Relaxed structures from a DFT study of the reaction BCl3(g) → BCl2* + Cl* (dissociative adsorption) at the two atoms of one dimer (bare Ge and bare Ge) on otherwise Cl-covered Ge(001)-2×1

They can include metastable forms and reference structures, such as a clean host or a free molecule. Learned potentials proposed many of the starting structures, and made any amorphous part.

A slab (BCl17Ge112H32), relaxed in r2SCAN+rVV10 with the first 64 atoms held:
162
Lattice="16.001 0 0 0 16.001 0 0 0 27.5" pbc="T T F"
H 2 0.829 6
H 6 0.829 6
H 10.001 0.829 6
H 14.001 0.829 6
H 2 3.171 6
H 6 3.171 6
H 10.001 3.171 6
H 14.001 3.171 6
H 2 4.829 6
H 6 4.829 6
H 10.001 4.829 6
H 14.001 4.829 6
H 2 7.171 6
H 6 7.171 6
H 10.001 7.171 6
H 14.001 7.171 6
H 2 8.83 6
H 6 8.83 6
H 10.001 8.83 6
H 14.001 8.83 6
H 2 11.172 6
H 6 11.172 6
H 10.001 11.172 6
H 14.001 11.172 6
H 2 12.83 6
H 6 12.83 6
H 10.001 12.83 6
H 14.001 12.83 6
H 2 15.172 6
H 6 15.172 6
H 10.001 15.172 6
H 14.001 15.172 6
Ge 2 2 7
Ge 6 2 7
Ge 10.001 2 7
Ge 14.001 2 7
Ge 2 6 7
Ge 6 6 7
Ge 10.001 6 7
Ge 14.001 6 7
Ge 2 10.001 7
Ge 6 10.001 7
Ge 10.001 10.001 7
Ge 14.001 10.001 7
Ge 2 14.001 7
Ge 6 14.001 7
Ge 10.001 14.001 7
Ge 14.001 14.001 7
Ge 0 2 8.414
Ge 4 2 8.414
Ge 8.001 2 8.414
Ge 12.001 2 8.414
Ge 0 6 8.414
Ge 4 6 8.414
Ge 8.001 6 8.414
Ge 12.001 6 8.414
Ge 0 10.001 8.414
Ge 4 10.001 8.414
Ge 8.001 10.001 8.414
Ge 12.001 10.001 8.414
Ge 0 14.001 8.414
Ge 4 14.001 8.414
Ge 8.001 14.001 8.414
Ge 12.001 14.001 8.414
Ge 4.028 0 9.822
Ge 7.976 0 9.823
Ge 12.033 0 9.82
Ge 15.975 0 9.822
Ge 4.027 4.001 9.823
Ge 7.975 4.001 9.824
Ge 12.028 4.001 9.825
Ge 15.966 4.002 9.826
Ge 4.025 8 9.82
Ge 7.977 8.001 9.818
Ge 12.034 8 9.823
Ge 15.968 8.001 9.821
Ge 4.027 11.999 9.823
Ge 7.976 12 9.824
Ge 12.028 11.999 9.825
Ge 15.966 11.999 9.826
Ge 2.001 0 11.159
Ge 10.007 0 11.156
Ge 1.997 3.999 11.157
Ge 10.001 4.001 11.166
Ge 1.996 8.001 11.154
Ge 10.002 8 11.154
Ge 1.997 12.002 11.157
Ge 10.001 11.999 11.166
Ge 6.002 0 11.307
Ge 14.004 0 11.309
Ge 6.003 4.001 11.31
Ge 13.994 4.012 11.321
Ge 6.002 8.001 11.298
Ge 14.004 8 11.316
Ge 6.003 12.001 11.31
Ge 13.994 11.989 11.321
Ge 2.001 2 12.535
Ge 10.009 1.996 12.533
Ge 1.995 6.001 12.53
Ge 10.032 6.009 12.541
Ge 1.995 10.001 12.53
Ge 10.032 9.991 12.541
Ge 2.001 14.001 12.535
Ge 10.009 14.004 12.533
Ge 6.002 2 12.764
Ge 13.998 2.001 12.762
Ge 6.001 6.01 12.76
Ge 13.963 6.01 12.787
Ge 6.001 9.991 12.759
Ge 13.964 9.991 12.786
Ge 6.002 14.001 12.764
Ge 13.999 14 12.762
Ge 0.087 2 14.076
Ge 3.913 2 14.078
Ge 8.096 1.999 14.069
Ge 11.916 2.01 14.084
Ge 0.078 6.001 14.067
Ge 3.908 6 14.071
Ge 8.093 5.998 14.077
Ge 11.89 6.151 14.141
Ge 11.891 9.851 14.139
Ge 0.078 10 14.067
Ge 3.909 10.002 14.071
Ge 8.093 10.002 14.077
Ge 0.087 14.001 14.076
Ge 3.913 14.002 14.078
Ge 8.095 14.002 14.07
Ge 11.916 13.992 14.084
Ge 9.055 8 15.115
Ge 0.739 0 15.331
Ge 3.26 0 15.333
Ge 8.745 0 15.33
Ge 11.268 0 15.335
Ge 0.736 4.005 15.325
Ge 3.257 4.001 15.328
Ge 8.776 3.995 15.311
Ge 11.302 4.055 15.292
Ge 0.734 8 15.322
Ge 3.257 8.001 15.321
Ge 11.302 11.946 15.291
Ge 0.736 11.996 15.326
Ge 3.257 12.001 15.328
Ge 8.776 12.005 15.311
Ge 11.522 8.002 15.823
Cl 0.004 4.004 17.35
Cl 7.97 3.988 17.316
Cl 12.01 4.02 17.338
Cl 4.046 8.001 17.335
Cl 15.969 8 17.339
Cl 7.973 12.008 17.317
Cl 12.007 11.977 17.339
Cl 0.002 -0.001 17.354
Cl 3.998 0.001 17.355
Cl 8.003 -0.001 17.351
Cl 11.992 0 17.362
Cl 3.993 4.012 17.352
Cl 0.005 11.996 17.351
Cl 3.994 11.99 17.352
Cl 7.846 8.004 17.538
B 9.297 8 18.606
Cl 9.945 6.485 19.092
Cl 9.934 9.512 19.116

A slab (BCl17Ge112H32), relaxed in r2SCAN+rVV10 with the first 64 atoms held:
162
Lattice="16.001 0 0 0 16.001 0 0 0 27.5" pbc="T T F"
H 2 0.829 6
H 6 0.829 6
H 10.001 0.829 6
H 14.001 0.829 6
H 2 3.171 6
H 6 3.171 6
H 10.001 3.171 6
H 14.001 3.171 6
H 2 4.829 6
H 6 4.829 6
H 10.001 4.829 6
H 14.001 4.829 6
H 2 7.171 6
H 6 7.171 6
H 10.001 7.171 6
H 14.001 7.171 6
H 2 8.83 6
H 6 8.83 6
H 10.001 8.83 6
H 14.001 8.83 6
H 2 11.172 6
H 6 11.172 6
H 10.001 11.172 6
H 14.001 11.172 6
H 2 12.83 6
H 6 12.83 6
H 10.001 12.83 6
H 14.001 12.83 6
H 2 15.172 6
H 6 15.172 6
H 10.001 15.172 6
H 14.001 15.172 6
Ge 2 2 7
Ge 6 2 7
Ge 10.001 2 7
Ge 14.001 2 7
Ge 2 6 7
Ge 6 6 7
Ge 10.001 6 7
Ge 14.001 6 7
Ge 2 10.001 7
Ge 6 10.001 7
Ge 10.001 10.001 7
Ge 14.001 10.001 7
Ge 2 14.001 7
Ge 6 14.001 7
Ge 10.001 14.001 7
Ge 14.001 14.001 7
Ge 0 2 8.414
Ge 4 2 8.414
Ge 8.001 2 8.414
Ge 12.001 2 8.414
Ge 0 6 8.414
Ge 4 6 8.414
Ge 8.001 6 8.414
Ge 12.001 6 8.414
Ge 0 10.001 8.414
Ge 4 10.001 8.414
Ge 8.001 10.001 8.414
Ge 12.001 10.001 8.414
Ge 0 14.001 8.414
Ge 4 14.001 8.414
Ge 8.001 14.001 8.414
Ge 12.001 14.001 8.414
Ge 4.028 0 9.822
Ge 7.976 0 9.823
Ge 12.033 0 9.82
Ge 15.975 0 9.822
Ge 4.027 4.001 9.823
Ge 7.976 4.001 9.824
Ge 12.028 4.001 9.824
Ge 15.966 4.002 9.826
Ge 4.025 8 9.82
Ge 7.977 8.001 9.818
Ge 12.034 8 9.822
Ge 15.968 8.001 9.821
Ge 4.027 12 9.824
Ge 7.976 12 9.824
Ge 12.028 11.999 9.825
Ge 15.966 11.999 9.826
Ge 2.001 0 11.159
Ge 10.007 0.001 11.156
Ge 1.997 3.999 11.157
Ge 10.001 4.001 11.165
Ge 1.996 8.001 11.154
Ge 10.002 8.001 11.153
Ge 1.997 12.002 11.157
Ge 10.001 11.999 11.166
Ge 6.002 0.001 11.307
Ge 14.004 0 11.309
Ge 6.003 4.001 11.309
Ge 13.995 4.012 11.321
Ge 6.002 8.001 11.298
Ge 14.004 8.001 11.316
Ge 6.003 12.001 11.31
Ge 13.994 11.988 11.322
Ge 2.001 2.001 12.535
Ge 10.01 1.997 12.533
Ge 1.995 6.001 12.529
Ge 10.032 6.01 12.538
Ge 1.995 10.001 12.53
Ge 10.032 9.991 12.543
Ge 2.001 14.001 12.535
Ge 10.01 14.005 12.532
Ge 6.003 2 12.764
Ge 13.999 2.001 12.762
Ge 6.001 6.01 12.759
Ge 13.965 6.01 12.786
Ge 6.001 9.992 12.76
Ge 13.964 9.99 12.788
Ge 6.003 14.002 12.764
Ge 13.999 14 12.762
Ge 0.088 2.001 14.076
Ge 3.913 2 14.077
Ge 8.096 1.999 14.07
Ge 11.917 2.009 14.084
Ge 0.079 6.002 14.068
Ge 3.909 6 14.069
Ge 8.095 5.999 14.075
Ge 11.892 6.15 14.136
Ge 11.892 9.85 14.142
Ge 0.079 9.999 14.068
Ge 3.909 10.003 14.07
Ge 8.093 10.002 14.078
Ge 0.088 14.001 14.076
Ge 3.914 14.002 14.078
Ge 8.097 14.003 14.068
Ge 11.916 13.991 14.083
Ge 9.055 8 15.118
Ge 0.739 0 15.331
Ge 3.261 0.001 15.333
Ge 8.746 0 15.33
Ge 11.269 0 15.334
Ge 0.737 4.006 15.325
Ge 3.259 4.002 15.327
Ge 8.778 3.997 15.309
Ge 11.302 4.056 15.289
Ge 0.736 8.001 15.325
Ge 3.26 8.001 15.32
Ge 11.302 11.946 15.292
Ge 0.737 11.996 15.325
Ge 3.258 12.001 15.328
Ge 8.776 12.006 15.311
Ge 11.522 7.996 15.822
Cl 0.003 4.005 17.349
Cl 3.999 4.013 17.35
Cl 7.982 3.998 17.318
Cl 12.003 4.031 17.337
Cl 4.052 8 17.332
Cl 15.978 8.001 17.345
Cl 7.96 12.02 17.312
Cl 12.013 11.988 17.337
Cl 0.003 0 17.354
Cl 4.001 0.001 17.354
Cl 8.005 0 17.352
Cl 11.993 0.003 17.362
Cl 0.007 11.996 17.351
Cl 3.992 11.991 17.353
Cl 7.848 7.96 17.53
B 9.296 7.987 18.605
Cl 9.957 9.513 19.039
Cl 9.911 6.489 19.174

A slab (BCl17Ge112H32), relaxed in r2SCAN+rVV10 with the first 64 atoms held:
162
Lattice="16.001 0 0 0 16.001 0 0 0 27.5" pbc="T T F"
H 2 0.829 6
H 6 0.829 6
H 10.001 0.829 6
H 14.001 0.829 6
H 2 3.171 6
H 6 3.171 6
H 10.001 3.171 6
H 14.001 3.171 6
H 2 4.829 6
H 6 4.829 6
H 10.001 4.829 6
H 14.001 4.829 6
H 2 7.171 6
H 6 7.171 6
H 10.001 7.171 6
H 14.001 7.171 6
H 2 8.83 6
H 6 8.83 6
H 10.001 8.83 6
H 14.001 8.83 6
H 2 11.172 6
H 6 11.172 6
H 10.001 11.172 6
H 14.001 11.172 6
H 2 12.83 6
H 6 12.83 6
H 10.001 12.83 6
H 14.001 12.83 6
H 2 15.172 6
H 6 15.172 6
H 10.001 15.172 6
H 14.001 15.172 6
Ge 2 2 7
Ge 6 2 7
Ge 10.001 2 7
Ge 14.001 2 7
Ge 2 6 7
Ge 6 6 7
Ge 10.001 6 7
Ge 14.001 6 7
Ge 2 10.001 7
Ge 6 10.001 7
Ge 10.001 10.001 7
Ge 14.001 10.001 7
Ge 2 14.001 7
Ge 6 14.001 7
Ge 10.001 14.001 7
Ge 14.001 14.001 7
Ge 0 2 8.414
Ge 4 2 8.414
Ge 8.001 2 8.414
Ge 12.001 2 8.414
Ge 0 6 8.414
Ge 4 6 8.414
Ge 8.001 6 8.414
Ge 12.001 6 8.414
Ge 0 10.001 8.414
Ge 4 10.001 8.414
Ge 8.001 10.001 8.414
Ge 12.001 10.001 8.414
Ge 0 14.001 8.414
Ge 4 14.001 8.414
Ge 8.001 14.001 8.414
Ge 12.001 14.001 8.414
Ge 4.025 0 9.823
Ge 7.968 0 9.818
Ge 12.028 0 9.821
Ge 15.975 0 9.821
Ge 4.027 3.999 9.821
Ge 7.976 4 9.819
Ge 12.03 4.001 9.823
Ge 15.969 4.002 9.826
Ge 4.027 8 9.823
Ge 7.98 8.002 9.823
Ge 12.032 8 9.825
Ge 15.972 8.001 9.826
Ge 4.024 12 9.823
Ge 7.977 12.001 9.82
Ge 12.032 12 9.824
Ge 15.969 11.998 9.827
Ge 9.995 0.005 11.148
Ge 1.998 3.995 11.157
Ge 10.003 4.005 11.158
Ge 2 7.998 11.162
Ge 10.007 8.008 11.165
Ge 1.995 11.995 11.163
Ge 10.004 12.004 11.158
Ge 1.998 15.996 11.162
Ge 5.998 0.001 11.307
Ge 14.003 -0.001 11.306
Ge 6.004 3.994 11.3
Ge 13.997 4.011 11.321
Ge 6.003 7.999 11.302
Ge 14.002 8.005 11.319
Ge 6.002 12.005 11.3
Ge 13.999 11.989 11.323
Ge 1.999 1.997 12.536
Ge 9.992 2.001 12.524
Ge 2.003 5.993 12.532
Ge 10.005 6.004 12.536
Ge 1.994 9.995 12.544
Ge 10.018 10.011 12.54
Ge 1.996 13.996 12.539
Ge 9.993 14.01 12.523
Ge 6.012 5.992 12.75
Ge 6.008 10.004 12.747
Ge 6.003 2 12.764
Ge 14.004 1.999 12.76
Ge 13.993 6.015 12.789
Ge 13.989 9.991 12.799
Ge 5.996 14.002 12.76
Ge 14 14 12.763
Ge 0.089 1.997 14.081
Ge 3.912 1.998 14.076
Ge 8.091 2.001 14.081
Ge 11.907 1.997 14.053
Ge 0.098 5.998 14.086
Ge 3.928 5.985 14.058
Ge 8.094 5.995 14.07
Ge 11.891 6.04 14.104
Ge 0.09 9.986 14.106
Ge 3.926 10.012 14.062
Ge 8.094 9.997 14.056
Ge 11.895 9.964 14.124
Ge 0.086 13.997 14.084
Ge 3.909 13.999 14.079
Ge 8.084 14.005 14.068
Ge 11.903 14.006 14.06
Ge 3.262 -0.001 15.332
Ge 11.262 0.004 15.323
Ge 0.747 3.995 15.337
Ge 3.269 3.999 15.332
Ge 8.754 4.001 15.334
Ge 11.277 3.996 15.31
Ge 0.812 7.982 15.336
Ge 3.32 7.997 15.296
Ge 8.742 7.998 15.315
Ge 0.741 11.995 15.341
Ge 3.265 11.998 15.338
Ge 8.727 11.998 15.31
Ge 11.243 12.016 15.318
Ge 0.741 15.997 15.336
Ge 8.741 15.999 15.33
Ge 11.253 8.003 15.446
Cl 12.016 0.032 17.337
Cl 12.085 3.908 17.307
Cl 4.016 4.003 17.349
Cl 4.054 7.995 17.316
Cl 7.831 8.043 17.274
Cl 7.996 11.996 17.334
Cl 4.002 0 17.352
Cl 8.005 -0.001 17.351
Cl 0.014 3.982 17.361
Cl 8.032 4.016 17.362
Cl 0.313 7.878 17.429
B 11.888 8.032 17.41
Cl 4.005 11.995 17.357
Cl 15.986 11.98 17.359
Cl 11.871 12.207 17.372
Cl 0.01 15.994 17.359
Cl 13.221 9.054 17.819
Cl 11.065 7.079 18.591
